crystal  system  theory  remark  ¹⁷O C_Q [MHz]
amorphous In-Ga-Zn oxide (In:Ga:Zn = 1:2:1)  O atom (bonded to 1 In and 3 Zn; 2.48 Å from the defect) at an O vacancy holding one H (charge -1; as H on metal; the missing O was bonded to 1 In, 1 Ga and 1 Zn; nearest metals Ga at 1.7 Å, In at 2.1 Å, Zn at 2.5 Å, Ga at 2.9 Å and Ga at 3.1 Å)  HSE06 on r2SCAN geometries  such values missed their lab check; a learned potential made the glass; it may ionize in a larger cell; metals trap two of the electrons, and in HSE06 such forms are almost never as stable as charge +1  2.12